formula & space group & system & theory & remark & result \\
\hline
monoclinic HfO$_{2}$ & - & F–Sc defect pair ($\mathrm{F_{O}}$–$\mathrm{Sc_{Hf}}$), charge +1, spin 1/2, on the O site with 3 Hf at a mean 2.08 Å, about C1 symmetry, nucleus: Hf with 7 O at 2.04 to 2.23 Å, 2.17 Å from the atom with the most spin & HSE06 hybrid DFT & the isotropic part lacks core polarization & ¹⁷⁷Hf HFC principal value A$_{ii}$ (lowest in magnitude) -16.3 MHz; ¹⁷⁷Hf principal hyperfine coupling constant (middle by magnitude) -17.1 MHz; principal component of A(¹⁷⁷Hf) with the largest absolute value -19.2 MHz \\
perovskite CaTiO3 with 1 K for Ca and 1 Nb for Ti in 8 formula units & - & one quasi-random cell, stress-free & HSE06 on r2SCAN+rVV10 geometries & not checked against measurements; the perovskite cell's tilts and polarity may come from its cation order & ΔE vs. 0.875 CaTiO$_{3}$ (perovskite) + 0.125 KNbO$_{3}$ (perovskite) 81.9 meV per formula unit \\
bare Au(111) surface & - & ordered monolayer of the amine C10H6F17N (R-NH2 → RNH2*, R = 1H,1H,2H,2H-perfluorodecyl), 2.29 molecules per nm², 1 per cell & BEEF-vdW on rev-vdW-DF2 geometries & this kind of calculation missed its lab check; such changes were mostly too negative; without the herringbone reconstruction & WF shift vs. uncoated substrate -0.87 eV \\
tetragonal Ti$_{2}$CN & I4$_{1}$/amd & Ir replacing N, an ordered alloy & RPBE on r2SCAN geometries & not checked against measurements & defect formation energy of dissolved Ir, chemical potentials set by bulk Ir and N$_{2}$ 6.97 eV \\
OH-terminated 4H-SiC(0001), one OH per outermost Si atom & - & ordered monolayer of the aminosilane C8H21NSi (O-H* + R-SiMe2(NMe2) → O-SiMe2R* + HNMe2, R = butyl), 2.44 molecules per nm², 1 per cell & r2SCAN+rVV10 on rev-vdW-DF2 geometries & not checked against measurements; on the hexagonally stacked one of this polytype's two terraces & monolayer formation energy per molecule from the uncoated substrate and the vapor (negative values favorable) -0.46 eV \\
bare anatase TiO2(101) & - & reaction Ti* + 2 Ga(CH3)3(g) → [2 Ga in Ti's place, with 2 CH3 adsorbed]* + Ti(CH3)4(g) at a top Ti atom (originally bonded to 5 O), 1.55 nm² cell & HSE06-D3(BJ)//r2SCAN+rVV10 & not checked against measurements; a state may be metastable & ΔE$_{rxn}$ of the conversion 2.08 eV \\
RhAl & Pm-3m & Sb on Rh's site, rich limits set by the pure elements or spontaneous vacancies, ignoring other compounds & RPBE on r2SCAN geometries & not checked against measurements; may not be converged with the cell's size & solution energy of Sb under Rh-rich conditions, relative to bulk Sb 4.88 eV; solution energy of Sb under Al-rich conditions, relative to bulk Sb 3.29 eV \\
Si(111) with a single hydrogen atom chemisorbed on each first-layer silicon atom & - & etch step (*Si)GeBr3 + HBr(g) → *SiH + GeBr4(g) (HBr breaking the last Ge-Si back bond), 1.15 nm² cell & r2SCAN+rVV10 & its k-points omit Γ, so the gap may be too wide & calculated band gap of the thin slab before the reaction step, including surface states 1.43 eV; calculated thin-slab band gap including surface states after the reaction step and removal of any gaseous product 1.43 eV \\
product complex of the gas-phase protolysis YCp3 + HCOOH → Y(HCOO)Cp2 + CpH & - & singlet & ωB97X-D3(BJ) & - & entropy difference ΔS vs. free reactants (298 K, 1 bar) -142.6 J/(mol K); Hirshfeld fragment charge (first reactant) 0.27 e \\
cleavage of the Si–Si bond in the Si cluster model Si(SiH$_{3}$)(OH)$_{2}$-SiH$_{3}$ by aqueous F⁻ & - & 2 further explicit waters, etchant at 1 mol/L, associative path & B3LYP-D4/C-PCM & this method missed its lab check & free-energy increase ΔG at 25 °C between the two states identified by ωB97M-V as setting the barrier 39.0 kJ mol⁻¹ \\
CoCp2 adsorbed on bare GaN(10-10) & - & coverage 1.01 per nm², intact & r2SCAN+rVV10 & partly dissociated, with a bond stretched by over 18% & shortest interfacial Co-Ga bond, adsorbate Co to substrate Ga 2.38 angstrom; shortest interfacial Co-N bond, adsorbate Co to substrate N 2.02 angstrom; shortest interfacial C-Ga bond, adsorbate C to substrate Ga 2.00 angstrom; shortest interfacial C-N bond, adsorbate C to substrate N 1.52 angstrom; largest Δd(Co-C) on adsorption 2.082 angstrom; maximum adsorption-induced C–C bond length change 0.149 angstrom \\
reaction Ni(tmeda)Cl* → NiCl* + tmeda* on Al-terminated NiAl(100) & - & tmeda: tetramethylethylenediamine & optB88-vdW//rev-vdW-DF2 & this method puts whole depositions too far uphill & ΔE of reaction with adsorbates at infinite separation 0.18 eV \\